Relaxed structures from a DFT study of OH on As's site in free-standing monolayer arsenene (buckled honeycomb)

They can include metastable forms and reference structures, such as a clean host or a free molecule. Learned potentials proposed many of the starting structures, and made any amorphous part.

A slab (As71HO, charge +2), relaxed in HSE06:
73
Lattice="21.3954 0 0 -10.6977 18.5289 0 0 0 17" pbc="T T F"
H 2.007 2.947 6.98
As 7.148 6.199 7.708
As 10.745 6.184 7.674
As 8.943 9.318 7.653
As 8.966 3.068 7.772
As 14.301 6.176 7.789
As 12.537 9.327 7.781
As 7.077 12.444 7.84
As 12.52 3.045 7.874
As 5.426 3.088 7.902
As -3.502 6.093 7.914
As -5.285 9.252 7.914
As 5.324 9.311 7.859
As 10.795 12.448 7.889
As 19.639 2.866 7.98
As 16.031 3.018 7.996
As 3.559 6.172 7.982
As -7.101 12.398 8.046
As -3.578 18.487 7.957
As -0.021 18.489 7.974
As 3.495 0.166 8.082
As 0.067 6.029 8.084
As -1.74 9.225 8.061
As 1.758 9.202 8.069
As -0.007 12.324 8.134
As 3.524 12.346 8.076
As -3.567 12.382 8.107
As -1.798 15.406 8.093
As 1.773 15.414 8.142
As -5.408 15.535 8.147
As 10.192 17.877 8.075
As 3.512 18.498 8.16
As 5.354 15.451 8.283
As 6.867 18.461 8.332
As 12.408 15.474 8.396
As 1.977 2.948 8.498
As 8.921 15.793 8.722
O 2.167 1.251 8.912
As 8.961 7.248 9.019
As 7.252 4.186 9.142
As 10.717 4.172 9.124
As 12.478 7.23 9.096
As 7.224 10.308 9.126
As 10.678 10.285 9.121
As 14.243 4.179 9.243
As 16.06 7.148 9.229
As 5.459 7.227 9.196
As 8.925 13.294 9.231
As 5.408 1.079 9.349
As 8.897 1.085 9.26
As 17.865 4.037 9.307
As 14.285 10.242 9.274
As 12.376 1.072 9.378
As 3.85 4.185 9.44
As -1.786 7.099 9.378
As 1.822 7.134 9.45
As -3.581 10.245 9.397
As 3.6 10.236 9.372
As 5.369 13.271 9.444
As -3.554 16.517 9.448
As -0.035 16.494 9.444
As 19.528 0.868 9.475
As -0.081 3.92 9.467
As 0.009 10.239 9.48
As 12.497 13.269 9.506
As -5.375 13.417 9.483
As -1.79 13.369 9.504
As 1.774 13.35 9.511
As 15.848 1.138 9.589
As 3.492 16.463 9.576
As -7.15 16.654 9.572
As 6.895 16.551 9.885
As 10.861 16.534 10.02

A slab (As71HO, charge +1, net moment 1 μB), relaxed in HSE06:
73
Lattice="21.3954 0 0 -10.6977 18.5289 0 0 0 17" pbc="T T F"
As 1.781 3.603 7.277
H 1.782 2.128 7.646
As 5.347 3.029 7.893
As 19.613 3.029 7.902
As -0.071 6.343 7.876
As 3.635 6.343 7.872
As 1.782 9.374 8.041
As 8.893 3.074 8.116
As 16.069 3.074 8.125
As -3.558 6.197 8.074
As 7.124 6.198 8.066
As -1.813 9.332 8.132
As 5.378 9.333 8.128
As 10.655 -0.001 8.23
As 14.307 -0.001 8.234
As 12.481 3.079 8.172
As 10.697 6.163 8.168
As 14.266 6.163 8.172
As 8.916 9.261 8.219
As 16.046 9.26 8.222
As -3.585 12.369 8.247
As -0.011 12.42 8.193
As 3.577 12.42 8.193
As 7.151 12.37 8.248
As -10.446 18.389 8.212
As -7.385 18.389 8.208
As -3.716 18.501 8.223
As 7.282 18.501 8.231
As 12.481 9.246 8.254
As 10.706 12.311 8.31
As 14.255 12.31 8.31
As 12.48 15.328 8.332
As -5.358 15.404 8.271
As 8.923 15.404 8.276
As -1.809 15.479 8.266
As 1.783 15.49 8.255
As 5.376 15.48 8.27
As 0.112 4.154 9.007
As 3.455 4.154 9.002
O 1.783 0.386 9.084
As 1.784 7.222 9.268
As 7.026 4.087 9.385
As 17.935 4.088 9.396
As -1.761 7.222 9.429
As 5.327 7.221 9.423
As 8.812 1.049 9.548
As 5.118 1.1 9.471
As 19.844 1.1 9.479
As 10.667 4.084 9.53
As 14.293 4.084 9.535
As 8.879 7.144 9.527
As 16.081 7.144 9.533
As 0.011 10.304 9.493
As 3.556 10.303 9.491
As 12.48 1.037 9.577
As 16.148 1.048 9.555
As 12.48 7.14 9.577
As 10.685 10.218 9.649
As 14.275 10.218 9.65
As -3.556 10.282 9.59
As 7.122 10.281 9.587
As -1.789 13.388 9.611
As 1.783 13.395 9.589
As 5.354 13.387 9.613
As -3.609 16.471 9.65
As -0.014 16.486 9.638
As 3.578 16.486 9.641
As -5.349 13.349 9.663
As 8.914 13.348 9.665
As 12.481 13.279 9.723
As -7.13 16.4 9.662
As 10.696 16.399 9.665
As 7.174 16.47 9.656

A slab (As71HO, charge +1, net moment 1 μB), relaxed in HSE06:
73
Lattice="21.3954 0 0 -10.6977 18.5289 0 0 0 17" pbc="T T F"
As 10.45 18.397 7.309
As 8.848 15.401 7.524
As 7.055 18.508 7.523
As -1.757 3.091 7.586
As 12.484 3.091 7.597
As 16.048 3.08 7.574
As -3.549 6.171 7.623
As 10.705 6.192 7.595
As 14.277 6.188 7.581
As -5.341 9.28 7.623
As 8.91 9.283 7.597
As 12.487 9.287 7.582
As 7.092 12.341 7.597
As -7.138 12.387 7.624
As 10.682 12.375 7.574
As 5.292 15.419 7.591
As -8.909 15.479 7.587
As 3.526 18.517 7.597
As 5.396 3.127 7.72
As 8.928 3.105 7.653
As 3.549 6.211 7.724
As 7.143 6.197 7.652
As -1.764 9.25 7.718
As 5.321 9.263 7.664
As -0.033 12.345 7.745
As 3.52 12.337 7.679
As -3.579 12.394 7.719
As 1.737 15.426 7.68
As -3.554 18.514 7.725
As -0.025 18.523 7.665
As 3.564 0.132 7.788
As 1.887 3.037 7.787
As 0.076 6.108 7.755
As 1.756 9.25 7.75
As -1.819 15.442 7.751
As -5.38 15.558 7.757
As 19.606 0.964 8.837
O 2.235 1.302 8.759
As 10.628 16.514 8.837
As 16.016 1.023 8.943
As 14.279 4.126 8.947
As 12.496 7.226 8.948
As 10.703 10.319 8.948
As 8.884 13.375 8.943
As 7.103 16.465 8.909
As 12.478 1.046 8.987
As 10.732 4.145 8.982
As 17.833 4.09 8.957
As 5.38 7.22 9.05
As 8.945 7.239 8.981
As 16.046 7.206 8.974
As -3.597 10.287 9.046
As 7.135 10.3 8.987
As 14.254 10.31 8.975
As 5.336 13.383 8.991
As 12.449 13.416 8.958
As 3.55 16.476 8.991
As 5.404 1.079 9.104
As 8.933 1.066 9.051
As 0.001 3.983 9.091
As 3.626 4.158 9.104
As 7.193 4.164 9.053
As -1.79 7.147 9.054
As 1.794 7.201 9.145
As -0.02 10.288 9.121
As 3.567 10.293 9.071
As -5.413 13.422 9.055
As -1.808 13.385 9.122
As 1.769 13.385 9.077
As -3.574 16.5 9.146
As -0.009 16.489 9.071
As -7.258 16.556 9.093
H 2.465 1.435 9.691

A slab (As71HO, charge +1, net moment 1 μB), relaxed in HSE06:
73
Lattice="21.3954 0 0 -10.6977 18.5289 0 0 0 17" pbc="T T F"
As 10.38 18.344 7.606
As -1.752 3.066 7.835
As 8.829 15.381 7.841
As -8.917 15.477 7.835
As 7.039 18.482 7.841
As 12.493 3.085 7.912
As 16.052 3.066 7.869
As -3.541 6.162 7.875
As 10.713 6.184 7.913
As 14.282 6.177 7.869
As -5.333 9.272 7.88
As 8.918 9.275 7.913
As 12.491 9.278 7.869
As 7.094 12.33 7.918
As -7.131 12.379 7.875
As 10.683 12.366 7.869
As 5.293 15.407 7.923
As 3.529 18.506 7.917
As 3.648 0.136 7.955
As 1.942 3.09 7.954
As 5.422 3.129 8.021
As 8.942 3.105 7.972
As 0.086 6.102 7.985
As 3.575 6.196 7.997
As 7.161 6.19 7.972
As -1.752 9.243 7.968
As 1.771 9.244 8.018
As 5.336 9.254 7.971
As -0.02 12.34 8.018
As 3.531 12.33 7.987
As -3.568 12.388 7.968
As -1.806 15.439 8.017
As 1.747 15.42 7.987
As -5.369 15.55 7.984
As -3.543 18.525 7.996
As -0.015 18.522 7.97
H 1.44 0.83 8.838
O 2.288 1.32 8.868
As 19.593 0.969 9.139
As 10.636 16.482 9.139
As 14.294 4.125 9.248
As 17.858 4.087 9.219
As 12.515 7.224 9.246
As 16.065 7.202 9.238
As 10.72 10.315 9.248
As 14.271 10.31 9.238
As 12.469 13.421 9.219
As 7.104 16.453 9.243
As 12.482 1.04 9.305
As 16.016 1.022 9.258
As 0.041 3.964 9.303
As 10.746 4.139 9.303
As -1.774 7.135 9.296
As 8.959 7.235 9.304
As -3.585 10.282 9.296
As 7.142 10.288 9.305
As -5.404 13.423 9.296
As 5.338 13.367 9.316
As 8.894 13.357 9.258
As 3.548 16.467 9.316
As -7.243 16.581 9.303
As 5.401 1.064 9.384
As 8.934 1.054 9.351
As 3.623 4.144 9.385
As 7.205 4.159 9.374
As 1.798 7.183 9.394
As 5.381 7.208 9.353
As -0.014 10.275 9.383
As 3.568 10.277 9.365
As -1.805 13.378 9.382
As 1.769 13.373 9.374
As -3.577 16.493 9.393
As -0.012 16.479 9.365

A slab (As71HO), relaxed in HSE06:
73
Lattice="21.3954 0 0 -10.6977 18.5289 0 0 0 17" pbc="T T F"
As 10.697 12.264 7.198
As 14.263 12.264 7.197
As -3.586 12.355 7.183
As -0.009 12.388 7.203
As 3.575 12.388 7.205
As 7.152 12.355 7.186
As 12.48 15.283 7.184
As -5.385 15.442 7.182
As 8.951 15.442 7.185
As -1.828 15.492 7.205
As 1.783 15.486 7.207
As 5.394 15.492 7.209
As 6.893 0.04 7.331
As 10.628 0.014 7.259
As 14.334 0.014 7.261
As 18.068 0.041 7.335
As 8.839 3.083 7.317
As 12.48 3.08 7.266
As 16.121 3.084 7.319
As 10.674 6.135 7.295
As 14.286 6.135 7.296
As 8.893 9.199 7.254
As 12.48 9.197 7.25
As 16.067 9.199 7.253
As -1.778 9.273 7.284
As 1.783 9.281 7.349
As 5.343 9.273 7.286
As -10.325 18.465 7.288
As -7.505 18.464 7.286
As -3.501 6.127 7.395
As 7.066 6.127 7.394
As -1.597 3.133 7.588
As 5.162 3.133 7.585
As 0.051 6.203 7.569
As 3.515 6.203 7.568
As 1.783 3.027 8.33
As -5.38 13.37 8.54
As -1.816 13.416 8.545
As 5.382 13.415 8.548
As 8.945 13.37 8.543
As 8.802 1.016 8.648
As 12.48 1.019 8.608
As 12.48 7.159 8.642
As 10.685 10.234 8.597
As 14.275 10.235 8.595
As -3.583 10.325 8.594
As 7.148 10.324 8.596
As -0.021 10.375 8.632
As 3.586 10.375 8.633
As 12.481 13.259 8.574
As 1.783 13.423 8.559
As -7.215 16.392 8.559
As 10.781 16.391 8.561
As -3.645 16.459 8.598
As -0.025 16.474 8.587
As 3.59 16.474 8.589
As 7.211 16.46 8.602
As 16.158 1.017 8.652
As 10.683 4.073 8.651
As 14.276 4.074 8.652
As 8.903 7.175 8.674
As 16.057 7.176 8.674
As 5.014 0.956 8.77
As 19.947 0.957 8.774
As 7.12 4.076 8.787
As 17.84 4.077 8.789
As -1.805 7.295 8.764
As 5.37 7.295 8.764
As 1.783 7.355 8.887
As -0.115 4.335 9.164
As 3.681 4.335 9.164
H 1.777 1.074 9.527
O 1.786 1.993 9.818

A slab (As71HO), relaxed in HSE06:
73
Lattice="21.3954 0 0 -10.6977 18.5289 0 0 0 17" pbc="T T F"
As 10.409 18.363 7.544
As 3.679 0.15 7.823
As -1.758 3.056 7.828
As 1.969 3.112 7.823
As -8.93 15.479 7.827
As 17.75 0 7.892
As 17.835 6.155 7.915
As -5.35 9.264 7.939
As 14.248 12.369 7.915
As 8.875 15.372 7.891
As 7.151 0.018 8.023
As 10.676 0.012 8.036
As 5.452 3.148 8.036
As 12.497 3.092 8.045
As 16.047 3.061 7.961
As 0.08 6.106 7.956
As 3.591 6.185 8.023
As 14.267 6.176 7.993
As -1.76 9.24 7.958
As 1.783 9.243 8.012
As 5.348 9.24 8.036
As 8.926 9.277 8.045
As 12.481 9.269 7.993
As -0.016 12.344 7.999
As 3.546 12.335 8.003
As 7.106 12.315 7.989
As -3.576 12.385 7.958
As 10.674 12.367 7.961
As 1.758 15.433 8.003
As 5.32 15.425 7.955
As -5.37 15.546 7.955
As -1.802 15.452 8.013
As 3.52 18.526 7.989
As 8.958 3.116 8.083
As 7.177 6.2 8.082
As 10.716 6.187 8.07
H 1.368 0.79 8.342
O 2.243 1.296 8.58
As 19.643 0.963 9.123
As 10.655 16.531 9.123
As 0.083 3.948 9.227
As -7.238 16.628 9.226
As 16.011 1.009 9.334
As 17.891 4.081 9.257
As -1.762 7.137 9.288
As 16.081 7.206 9.311
As -3.572 10.291 9.301
As 14.281 10.325 9.311
As -5.399 13.435 9.288
As 5.337 13.381 9.345
As 8.88 13.362 9.334
As 12.48 13.454 9.257
As 3.558 16.461 9.345
As 7.135 16.473 9.261
As 8.915 1.04 9.42
As 12.473 1.022 9.396
As 5.346 1.066 9.356
As 3.596 4.098 9.356
As 10.749 4.132 9.442
As 14.315 4.121 9.366
As 1.786 7.177 9.378
As 5.358 7.202 9.42
As 8.952 7.244 9.441
As 12.522 7.23 9.389
As -0.014 10.276 9.357
As 3.557 10.283 9.381
As 7.121 10.292 9.396
As 10.726 10.337 9.366
As -1.806 13.379 9.357
As 1.764 13.372 9.367
As -3.59 16.487 9.378
As -0.014 16.468 9.382
As 7.192 4.153 9.456

A slab (As71HO, charge -1, net moment 1 μB), relaxed in HSE06:
73
Lattice="21.3954 0 0 -10.6977 18.5289 0 0 0 17" pbc="T T F"
As -0.015 12.349 7.349
As 3.567 12.348 7.347
As 1.776 15.452 7.335
As 10.67 18.494 7.341
As 10.667 0.019 7.409
As 14.282 0.019 7.407
As -1.787 9.23 7.449
As 5.341 9.229 7.445
As -3.585 12.331 7.372
As 7.139 12.33 7.366
As 10.693 12.327 7.402
As 14.258 12.328 7.406
As -5.381 15.431 7.388
As 8.933 15.43 7.381
As 12.476 15.43 7.359
As -1.822 15.467 7.356
As 5.374 15.466 7.351
As -7.126 18.499 7.353
As 7.047 0.056 7.482
As 17.902 0.056 7.477
As 8.882 3.083 7.525
As 12.474 3.094 7.48
As 16.066 3.085 7.525
As 10.685 6.16 7.512
As 14.265 6.16 7.514
As 1.776 9.233 7.481
As 8.909 9.232 7.457
As 12.475 9.232 7.462
As 16.041 9.233 7.462
As 7.106 6.137 7.571
As 17.843 6.138 7.574
As -1.695 3.122 7.708
As 5.248 3.121 7.709
As 0.03 6.141 7.685
As 3.523 6.141 7.682
As 1.774 2.947 8.253
As -5.346 13.362 8.75
As -1.798 13.395 8.702
As 1.777 13.391 8.69
As 5.352 13.394 8.697
As 8.899 13.362 8.743
As 12.474 13.388 8.744
As -7.164 16.491 8.72
As -0.011 16.457 8.714
As 3.566 16.457 8.712
As 7.158 16.465 8.746
As 10.715 16.491 8.714
As 8.908 0.998 8.837
As 12.475 0.999 8.781
As 16.042 0.998 8.835
As -3.564 10.306 8.779
As -0.017 10.331 8.772
As 3.571 10.331 8.769
As 7.118 10.305 8.774
As 10.691 10.293 8.797
As 14.257 10.294 8.801
As -3.605 16.466 8.751
As 5.215 0.953 8.891
As 19.734 0.952 8.886
As 10.692 4.096 8.865
As 14.256 4.095 8.866
As -1.797 7.245 8.914
As 5.351 7.245 8.91
As 8.911 7.208 8.872
As 12.474 7.199 8.859
As 16.038 7.208 8.876
As 7.143 4.091 8.96
As 17.805 4.091 8.961
As 1.777 7.283 8.994
As -0.09 4.228 9.234
As 3.642 4.228 9.232
H 1.802 0.934 9.272
O 1.764 1.82 9.665

A slab (As71HO, charge -1, net moment 1 μB), relaxed in HSE06:
73
Lattice="21.3954 0 0 -10.6977 18.5289 0 0 0 17" pbc="T T F"
As 1.782 3.586 7.211
H 1.782 2.122 7.609
As 5.351 3.007 7.844
As 19.611 3.007 7.844
As -0.07 6.336 7.823
As 3.634 6.336 7.82
As -3.565 6.186 8.035
As 7.131 6.185 8.031
As 1.782 9.379 8.028
As 8.901 3.047 8.082
As 16.06 3.048 8.081
As 12.481 3.057 8.132
As -1.808 9.332 8.121
As 5.373 9.332 8.115
As -10.495 18.37 8.139
As -7.335 18.37 8.142
As 10.705 6.164 8.158
As 14.257 6.164 8.16
As 8.926 9.26 8.232
As 16.036 9.261 8.238
As -0.017 12.424 8.222
As 3.581 12.425 8.218
As -3.718 18.493 8.217
As -0.05 18.524 8.209
As 3.615 18.525 8.207
As 7.284 18.493 8.213
As 12.481 9.241 8.303
As -3.597 12.375 8.284
As 7.163 12.375 8.276
As -5.372 15.412 8.334
As 8.938 15.412 8.328
As -1.823 15.485 8.301
As 1.782 15.486 8.277
As 5.388 15.486 8.294
As 10.71 12.315 8.384
As 14.253 12.315 8.388
As 12.481 15.331 8.404
O 1.782 0.423 8.907
As 0.112 4.141 8.929
As 3.454 4.141 8.928
As 1.783 7.216 9.21
As 7.027 4.077 9.323
As 17.934 4.076 9.324
As 5.1 1.093 9.413
As 19.862 1.092 9.411
As -1.758 7.211 9.373
As 5.324 7.211 9.369
As 8.835 1.043 9.513
As 12.481 1.034 9.528
As 16.126 1.042 9.51
As 10.668 4.067 9.48
As 14.293 4.067 9.48
As 8.876 7.139 9.497
As 16.085 7.139 9.502
As 0.009 10.3 9.479
As 3.558 10.3 9.475
As 12.48 7.132 9.577
As -3.55 10.283 9.58
As 7.116 10.283 9.573
As -1.796 13.397 9.633
As 1.784 13.404 9.603
As 5.363 13.397 9.626
As -0.017 16.513 9.631
As 3.584 16.513 9.628
As 10.673 10.218 9.679
As 14.286 10.217 9.683
As -5.342 13.352 9.718
As 8.907 13.352 9.711
As -7.132 16.464 9.684
As -3.614 16.505 9.672
As 7.179 16.504 9.666
As 10.696 16.464 9.68
As 12.479 13.302 9.789

A slab (As71HO, charge -1, net moment 1 μB), relaxed in HSE06:
73
Lattice="21.3954 0 0 -10.6977 18.5289 0 0 0 17" pbc="T T F"
As -0.008 12.348 7.344
As 3.573 12.349 7.342
As 12.48 15.431 7.344
As -1.814 15.467 7.35
As 1.783 15.454 7.334
As -7.12 18.5 7.339
As 10.685 18.502 7.343
As 10.673 0.02 7.412
As 14.288 0.021 7.414
As -1.781 9.229 7.445
As 5.345 9.229 7.44
As -3.578 12.33 7.361
As 7.143 12.331 7.358
As 10.697 12.327 7.389
As 14.263 12.326 7.391
As -5.373 15.431 7.373
As 8.938 15.432 7.374
As 5.379 15.468 7.35
As 7.054 0.056 7.478
As 17.906 0.057 7.482
As 8.889 3.084 7.528
As 12.481 3.094 7.487
As 16.072 3.084 7.533
As 10.691 6.158 7.513
As 14.27 6.158 7.516
As 1.782 9.232 7.478
As 8.914 9.231 7.45
As 12.48 9.23 7.453
As 16.047 9.23 7.455
As 7.111 6.137 7.57
As 17.849 6.137 7.576
As -1.69 3.122 7.711
As 5.253 3.122 7.706
As 0.035 6.141 7.686
As 3.528 6.14 7.683
As 1.782 2.948 8.255
As -5.342 13.363 8.734
As -1.793 13.394 8.694
As 1.783 13.391 8.686
As 5.358 13.394 8.692
As 8.907 13.362 8.733
As 12.48 13.388 8.728
As -7.159 16.491 8.704
As -3.6 16.464 8.743
As -0.007 16.456 8.714
As 3.572 16.455 8.714
As 7.165 16.463 8.744
As 10.724 16.491 8.705
As 8.911 0.998 8.838
As 12.48 0.998 8.788
As 16.049 0.998 8.843
As -3.559 10.307 8.772
As -0.011 10.332 8.768
As 3.577 10.332 8.765
As 7.124 10.306 8.766
As 10.697 10.295 8.787
As 14.262 10.295 8.789
As 5.218 0.95 8.883
As 19.743 0.95 8.888
As 10.697 4.097 8.87
As 14.262 4.097 8.873
As -1.791 7.247 8.914
As 5.356 7.246 8.909
As 8.916 7.21 8.87
As 12.479 7.202 8.857
As 16.043 7.21 8.875
As 7.148 4.091 8.96
As 17.812 4.092 8.966
As 1.783 7.284 8.993
As -0.084 4.228 9.235
As 3.65 4.228 9.233
H 1.776 0.934 9.271
O 1.783 1.82 9.666

A slab (As71HO, charge -2), relaxed in HSE06:
73
Lattice="21.3954 0 0 -10.6977 18.5289 0 0 0 17" pbc="T T F"
As 10.172 18.316 7.335
As 3.727 0 7.697
As -8.877 15.472 7.691
As -3.566 12.331 7.846
As 0.003 12.359 7.843
As -5.348 15.454 7.83
As 8.937 15.469 7.825
As -1.782 9.226 7.914
As 1.799 9.245 7.941
As -7.129 12.347 7.869
As 7.139 12.32 7.883
As 10.686 12.347 7.871
As 3.589 12.36 7.867
As -1.789 15.485 7.871
As 1.803 15.467 7.889
As 5.393 15.484 7.893
As 10.687 0.043 8.004
As 14.269 0.044 8.01
As 7.126 0.094 8.015
As 17.835 0.077 7.961
As 5.351 9.204 7.966
As 8.925 9.242 8.024
As 12.482 9.227 8.015
As 16.035 9.245 7.981
As 12.48 3.106 8.144
As 16.029 3.079 8.104
As -1.747 3.151 8.051
As 3.547 6.124 8.122
As 7.144 6.143 8.146
As 17.813 6.149 8.068
As 0.034 6.156 8.066
As 14.247 6.175 8.12
As 5.314 3.119 8.177
As 8.922 3.088 8.164
As 10.702 6.169 8.156
As 1.76 2.942 8.412
As 10.746 16.617 8.968
As 12.478 13.474 9.146
As -7.155 16.55 9.082
As 19.757 0.946 9.16
As -0.006 10.32 9.235
As 8.905 13.347 9.234
As -5.327 13.378 9.199
As -1.789 13.395 9.187
As 1.788 13.382 9.207
As 5.372 13.4 9.22
As -3.596 16.475 9.236
As 7.203 16.499 9.237
H 2.03 0.892 9.264
As 5.252 0.947 9.337
As -3.539 10.314 9.259
As 3.577 10.324 9.264
As 7.107 10.312 9.303
As 14.265 10.342 9.306
As 10.712 10.356 9.319
As 0.004 16.452 9.263
As 3.591 16.457 9.274
As 12.478 0.982 9.403
As 15.998 1.023 9.442
As 17.837 4.094 9.436
As -1.771 7.227 9.354
As 5.327 7.218 9.425
As 16.056 7.24 9.417
As 1.779 7.261 9.407
As 8.945 0.99 9.45
As 7.131 4.097 9.529
As 10.701 4.115 9.525
As 14.285 4.118 9.49
As -0.056 4.175 9.527
As 8.913 7.243 9.472
As 12.489 7.243 9.471
As 3.579 4.149 9.597
O 1.584 1.665 9.665

A slab (As71HO, charge -2), relaxed in HSE06:
73
Lattice="21.3954 0 0 -10.6977 18.5289 0 0 0 17" pbc="T T F"
As 10.174 18.296 7.325
As -8.872 15.454 7.69
As -6.978 18.517 7.705
As -3.564 12.315 7.845
As 0.007 12.341 7.842
As -5.345 15.437 7.828
As 8.94 15.45 7.823
As -1.78 9.211 7.909
As 1.803 9.227 7.939
As 3.592 12.342 7.869
As 7.142 12.301 7.887
As 10.689 12.329 7.875
As 14.268 12.329 7.871
As 1.807 15.447 7.887
As -1.785 15.466 7.868
As 5.396 15.465 7.891
As 10.69 0.025 7.998
As 14.271 0.025 8.004
As 7.129 0.075 8.009
As 17.838 0.058 7.951
As -1.744 3.133 8.039
As 5.355 9.187 7.968
As 8.928 9.225 8.028
As 12.484 9.211 8.017
As 16.037 9.229 7.978
As 12.483 3.088 8.138
As 16.031 3.061 8.094
As 0.037 6.14 8.056
As 3.55 6.104 8.118
As 7.147 6.126 8.145
As 17.815 6.132 8.058
As 14.249 6.159 8.115
As 5.318 3.1 8.173
As 8.925 3.072 8.159
As 10.704 6.152 8.155
As 1.762 2.919 8.412
As 10.749 16.601 8.962
As 19.76 0.929 9.149
As 12.481 13.457 9.149
As -7.152 16.532 9.083
As -0.003 10.301 9.232
As 8.908 13.331 9.237
As -5.325 13.363 9.199
As -1.786 13.377 9.186
As 1.79 13.365 9.207
As 5.374 13.384 9.222
As -3.591 16.457 9.232
As 7.207 16.484 9.232
H 2.025 0.876 9.284
As 5.258 0.929 9.334
As -1.768 7.21 9.345
As -3.536 10.297 9.257
As 3.579 10.306 9.265
As 7.109 10.293 9.307
As 10.715 10.338 9.323
As 14.269 10.323 9.308
As 0.007 16.435 9.26
As 3.595 16.439 9.271
As 8.947 0.971 9.443
As 12.481 0.964 9.397
As 16.001 1.006 9.432
As 17.841 4.076 9.424
As 1.781 7.241 9.402
As 5.329 7.198 9.424
As 16.06 7.221 9.411
As 7.134 4.078 9.526
As 10.705 4.096 9.521
As 14.289 4.1 9.483
As -0.056 4.159 9.516
As 8.916 7.224 9.474
As 12.493 7.225 9.471
As 3.581 4.129 9.593
O 1.576 1.654 9.675

A slab (As71HO, charge +2), relaxed in rev-vdW-DF2:
73
Lattice="21.5585 0 0 -10.7793 18.6702 0 0 0 17" pbc="T T F"
As 12.556 3.113 7.381
As 16.155 3.111 7.448
As -0.056 18.614 7.415
As -1.818 3.145 7.519
As 8.94 3.125 7.454
As 7.162 6.248 7.55
As 10.744 6.238 7.458
As 14.357 6.239 7.462
As 17.948 6.239 7.525
As 12.57 9.35 7.523
As 8.984 9.401 7.51
As -6.558 18.524 7.519
As 3.557 18.637 7.489
As 7.142 18.637 7.529
As 0.031 6.261 7.604
As -5.392 9.342 7.596
As -1.775 9.328 7.611
As 5.362 9.324 7.637
As -7.149 12.423 7.649
As 7.203 12.502 7.617
As 10.826 12.529 7.556
As 1.816 15.525 7.589
As -8.876 15.643 7.599
As 5.425 15.553 7.607
As 9.053 15.682 7.633
As 0.033 0.102 7.668
As 1.764 3.071 7.733
As 3.519 6.135 7.706
As 1.82 9.324 7.674
As -3.567 12.412 7.688
As 0.019 12.43 7.659
As 3.613 12.44 7.662
As -5.281 15.382 7.743
As -1.795 15.531 7.652
As -3.838 18.509 7.68
As 5.404 3.091 7.752
O 1.394 1.25 8.688
As 9.017 1.071 8.833
As 12.502 1.077 8.823
As 10.798 4.138 8.829
As 14.339 4.143 8.826
As 16.105 1.07 8.887
As 19.678 1.083 8.93
As 17.912 4.157 8.902
As 12.546 7.242 8.874
As 16.131 7.233 8.932
As 8.992 7.314 8.896
As 10.789 10.422 8.925
As -0.067 4.177 8.995
As 7.266 4.207 8.991
As -1.828 7.24 8.98
As 5.398 7.223 9.025
As -3.579 10.314 9.041
As 14.337 10.324 9.001
As 7.223 10.383 8.981
As 5.414 13.507 9.047
As 9.05 13.547 8.99
As 12.619 13.548 8.995
As -7.043 16.63 9.029
As 0.03 16.639 8.956
As 3.599 16.624 8.965
As 7.196 16.642 9.018
As 1.768 7.255 9.096
As -0.004 10.352 9.056
As 3.61 10.373 9.079
As -1.77 13.469 9.077
As 1.811 13.493 9.052
As -3.565 16.51 9.146
As 10.913 16.696 9.051
As 3.562 4.056 9.172
As -5.369 13.341 9.153
As 5.396 1.106 9.259
H 1.108 1.391 9.619
